{"formula": "Bi2Sb4SeTe8", "sg": "#8", "case": "two-dimensional structure, 1 layer thick", "xc": "r2SCAN+D3(BJ)", "remark": "doubtful", "EA [eV]": 4.20}
{"formula": "Y5Rh2Pt", "sg": "#69", "case": "neutral Y-on-Rh antisite (YRh), relative to the pure elements, supercell of 32 atoms", "xc": "r²SCAN", "E_form [eV]": 4.37}
{"formula": "Hf2TiSiC4", "sg": "#156", "case": "Nb substitutional on Ti (NbTi), site fraction 1/4", "xc": "HSE", "calculated widest band gap in the vicinity of the Fermi level [eV]": 1.437, "calculated energy of the lowest unoccupied state relative to the highest occupied state [eV]": 0.000}
{"formula": "SrBi2HfS4O2", "sg": "#1", "xc": "BEEF-vdW", "remark": "doubtful: it includes the strain energy of another functional's geometry", "E_f [eV per atom]": -1.54}
{"formula": "CsRbAuP", "sg": "#40", "xc": "GGA-PBEsol", "E_f [eV per atom]": -0.45}
{"formula": "Sc2PdCu (110) surface", "sg": "#123", "case": "9.2 Å slab", "xc": "r2SCAN+SOC", "surface energy [J m⁻²]": 1.34}
{"formula": "Pt7Pd2 (0001) surface", "sg": "#162", "case": "20.3 Å slab", "xc": "HISS", "calculated Eg [eV]": 0.00}
{"formula": "VNi2Zn", "sg": "#123", "case": "Al substitutional on Zn (Al_Zn), site fraction 1/8", "xc": "r²SCAN", "unit-cell parameter a [Å]": 2.571, "c [Å]": 7.015, "avg. dopant–NN distance (12 neighbors) [Å]": 2.532, "per-atom volume change ΔV/V0 [%]": 0.085}
{"formula": "Sr4Ti4O11", "sg": "#25", "xc": "SCAN+rVV10", "mean density of states in a window of roughly ±0.4 eV centred on EF [states/eV per atom]": 0.250, "near-EF spin polarization [%]": 20.98, "largest local magnetic moment (spin contribution) [μ_B]": 0.324}
{"formula": "PtAg2 (10-11) surface", "sg": "#164", "case": "11.4 Å slab", "xc": "HSE", "remark": "doubtful: it includes the strain energy of another functional's geometry", "surface energy [J m⁻²]": 1.25}
{"formula": "Mg2HgZn2Se5", "sg": "#119", "case": "P substitutional on Se (PSe) (next to 4 Mg), site fraction 1/25", "xc": "GGA-PBEsol", "remark": "doubtful", "net spin magnetic moment per cell [μ_B]": 0.353, "largest local magnetic moment (spin contribution) [μ_B]": 0.093}
{"formula": "TaV2Mn3", "sg": "#123", "case": "neutral Mn vacancy (Vac_Mn) (next to 6 Mn, 4 Ta and 4 V), relative to the pure elements, supercell of 24 atoms", "xc": "GGA-PBEsol", "E_form [eV]": 2.29}
{"formula": "Sc4SnC2Se", "sg": "#187", "case": "neutral Sn-on-Se antisite (SnSe), relative to the pure elements, supercell of 32 atoms", "xc": "revTPSS", "remark": "doubtful: it includes the strain energy of another functional's geometry", "E_form [eV]": 3.63}
{"formula": "Fe3Te8", "sg": "R-3", "case": "Cr substituting for Fe, 1 in 9", "xc": "MACE-MPA-0 (machine-learned potential)", "energy of substitution [eV]": 0.26}
{"formula": "phi-AgIn2", "sg": "I4/mcm", "case": "Hf substituting for Ag, 1 in 8", "xc": "r²SCAN", "energy of substitution [eV]": 0.33}
{"formula": "D022 VPd3", "sg": "I4/mmm", "case": "Fe substituting for Pd (site 2 of 2), 1 in 24", "xc": "OFR2", "remark": "doubtful: the cells may be in different spin or electronic states, so their differences needn't come from the stated change", "mean density of states in a window of roughly ±0.4 eV centred on EF [states/eV per atom]": 0.870, "near-EF spin polarization [%]": -12.48, "net spin magnetic moment per cell [μ_B]": 1.989, "largest local magnetic moment (spin contribution) [μ_B]": 2.953}
{"formula": "4H-BaRuO3", "case": "Ca substitutional on Ba (CaBa) (site 1 of 2), site fraction 1/8", "xc": "r²SCAN", "energy of substitution [eV]": 0.92}
{"formula": "V7Sn (100) surface", "sg": "#139", "case": "10.6 Å slab", "xc": "MACE-MPA-0 (machine-learned potential)", "surface energy [J m⁻²]": 2.06}
{"formula": "Hf6N2O", "sg": "#162", "case": "neutral N vacancy (VN), 27 atoms per supercell", "xc": "r2SCAN+SOC", "mean density of states in a window of roughly ±0.4 eV centred on EF [states/eV per atom]": 0.536}
{"formula": "Y2TaPt4Ge3", "sg": "#21", "case": "Bi substitutional on Ge (BiGe) (5-fold site), site fraction 1/9", "xc": "mBEEF", "mean density of states in a window of roughly ±0.4 eV centred on EF [states/eV per atom]": 0.502}
{"formula": "AgGa4Al3", "sg": "C2/m", "case": "(010) surface, 4.3 Å film", "xc": "optB88-vdW", "remark": "doubtful", "mean density of states in a window of roughly ±0.2 eV centred on EF [states/eV per atom]": 0.426}
{"formula": "PtCu", "sg": "I41/amd", "case": "(001) surface, 3.8 Å film", "xc": "PET-OMat-S (machine-learned potential)", "surface energy [J m⁻²]": 1.78}
{"formula": "Sr2IrO3 (100) surface", "sg": "#71", "case": "5.5 Å slab", "xc": "HSEsol", "remark": "doubtful", "workfunction [eV]": 3.33}
{"formula": "ordered NbAs0.25P0.75", "sg": "#25", "case": "Mo substitutional on Nb (MoNb) (site 1 of 6), site fraction 1/16", "xc": "BLYP", "calculated energy of the lowest unoccupied state relative to the highest occupied state [eV]": 0.000}
{"formula": "TaWS4", "sg": "#160", "case": "neutral Ta-on-W antisite (TaW), 24 atoms per supercell", "xc": "r2SCAN+D3(BJ)", "average outward displacement of the defect's nearest neighbors [Å]": 0.024, "maximum atomic displacement in the host lattice [Å]": 0.027}
{"formula": "Sr2Cu2Zn (100) surface", "sg": "#71", "case": "6.3 Å slab", "xc": "HISS", "mean density of states in a window of roughly ±0.2 eV centred on EF [states/eV per atom]": 0.519}
{"formula": "Zr8Ni", "sg": "#139", "xc": "HSE", "calculated Eg [eV]": 0.00}
{"formula": "BiSbSeTe2", "sg": "#166", "case": "two-dimensional structure, 3-layer-thick film", "xc": "HISS+SOC", "calculated Eg (direct) [eV]": 0.160}
{"formula": "In4AlP2As3", "sg": "Cm", "case": "(010) surface, 4.2 Å film", "xc": "r2SCAN+D4+SOC", "remark": "doubtful: it includes the strain energy of another functional's geometry", "surface energy [J m⁻²]": 0.64}
{"formula": "InGa2Al4N7", "sg": "#160", "case": "neutral Ga vacancy (VGa) (site 1 of 2), 42 atoms per supercell", "xc": "TASK", "net spin magnetic moment per cell [μ_B]": 3, "largest local magnetic moment (spin contribution) [μ_B]": 0.561}
{"formula": "MgCdSeTe", "sg": "#160", "xc": "OFR2", "remark": "doubtful: it includes the strain energy of another functional's geometry", "E_f [eV per atom]": -0.83}
{"formula": "Fe6SiGe2", "sg": "#189", "xc": "SevenNet-0 (machine-learned potential)", "isotropic shear modulus μ (Hill approximation) [GPa]": 42.74, "Young's modulus (Voigt–Reuss–Hill average) [GPa]": 116.5, "C11 [GPa]": 185.0, "C12 [GPa]": 114.1, "C13 [GPa]": 117.1, "C33 [GPa]": 202.5}